HfTe₅ (space group Cmcm, orthorhombic)
functional: PBE+D3(BJ)
compression modulus: 27 GPa